Calculated properties

At the r2SCAN level, Sm3Fe4Ge13 [Pm-3n, no. 223] (without spin polarization) shows an E_f of -0.2 eV per atom.
According to r2SCAN, HfNiAl (013) [Imma, no. 74] (without spin polarization) has a specific surface energy of 2.2 J m⁻².
At the HSE06 level, KTl4In5Se10 [I4/mcm, no. 140] shows a theoretical band gap in the presence of spin-orbit coupling of 1.15 eV.
At the r2SCAN level, Ra3TeO6 [P-1, no. 2] shows a self-trapping energy EST for electrons of 0.69 eV, an electron polaron level depth (E_CBM − ε_pol) of 2.19 eV and a self-trapping energy EST of an electron polaron on a metal or metalloid atom of 0.69 eV.
According to r2SCAN+rVV10, In2SeS2 [P-3m1] has a ρ of 4.86 g/cc, a formation energy ΔEcp relative to the most competing phases of 32 meV/atom and a cohesive energy of the solid of 3.52 eV per atom.
According to r2SCAN, half-Heusler NbRuSb [F-43m, no. 216] has a ρ of 8.97 g/cc, a formation energy ΔEcp relative to the most competing phases of -215 meV/atom and a cohesive energy of the solid of 5.62 eV per atom.
According to r2SCAN+rVV10, InSnTe2 [R-3m, no. 166] has a rigidity modulus of 17 GPa and an elastic modulus (E) of 45 GPa.
At the r2SCAN+rVV10 level, Si3C2S2 [P-4m2, no. 115] shows a volume per atom of 14 Å³/atom.
At the r2SCAN+rVV10 level, wurtzite-derived beryllium silicon nitride shows a bulk modulus of 238 GPa.
At the r2SCAN level, the (001) surface of Ta3W2Sb2 [I4/mmm] (remark: on (001), next to Sb) shows an Ea(H2O(g) dissociative adsorption, r2SCAN) of 1.71 eV, a r²SCAN barrier height ΔE‡ for dissociating adsorbed H2O of 1.84 eV, a r²SCAN transition state energy for dissociative chemisorption of H2O of 1.71 eV and a r²SCAN co-adsorption energy of adjacent H2O fragments of 1.24 eV.
According to G0W0 with spin-orbit coupling, AlGeSe [P-3m1, no. 164] has a theoretical band gap of 1.3 eV.
At the r2SCAN level, a neutral oxygen monovacancy in Ba13Ta16O48 [P4/mmm, no. 123] (O-rich conditions) shows a formation energy E_f of 6.9 eV.
At the the study of adsorption in HSE06 (starting from r2SCAN's structures) level, Bi3Al5O12 (110) [Ia-3d, no. 230] shows an energy of adsorption of OH from the Heyd–Scuseria–Ernzerhof (HSE06) functional of 1.07 eV.
According to r2SCAN, LiNb6In2B3Bi2 [P-3m1, no. 164] has a rigidity modulus of 51 GPa and an elastic modulus (E) of 133 GPa.
At the PBEsol level, Ba6SrCuSn8O24 [Amm2, no. 38] shows a rigidity modulus of 83 GPa and an elastic modulus (E) of 210 GPa.
At the r2SCAN level, a neutral O vacancy in Mg2GeO4 [Fd-3m] (O-rich) shows a formation energy E_f of 5.0 eV.
At the r2SCAN level, Zn3Mo2O9 [P21/m] shows a ρ of 4.31 g/cc, a formation energy ΔEcp relative to the most competing phases of 8 meV/atom and a cohesive energy of the solid of 4.87 eV per atom.
According to r2SCAN, VW (041) [Cmmm, no. 65] has a work function of 3.9 eV.
According to r2SCAN+D4, LiBiSeI2 (0001) [P3m1, no. 156] has a specific surface energy of 0.1 J m⁻².
According to HSE06, Ba2AgTaO5 [Cmcm] has a theoretical band gap of 2.8 eV.
At the HSE06 level, TlGdSe2 [Fd-3m, no. 227] shows a theoretical smallest direct band-gap energy Eg,dir of 2.06 eV and a theoretical band gap in the presence of spin-orbit coupling of 1.73 eV.
According to HSE06, LaScW2N6 [C2/c, no. 15] has a total magnetic moment per atom of 0.0 μ_B/atom.
At the r2SCAN level, Ba2Sr4Y3W6N18 [I4/mmm, no. 139] shows a specific surface energy of the easiest face in its most favourable termination of 0.31 J m⁻².
According to r2SCAN+rVV10, a neutral sulfur monovacancy in Li3GeS [R-3m, no. 166] (S-rich conditions) has a formation energy E_f of 5.2 eV.